SnCSi10 (Cm); AM05 (remark: doubtful: it includes the strain energy of another functional's geometry); ΔE_mix vs. Amm2 SnSi5 and Amm2 CSi5 12.85 meV per atom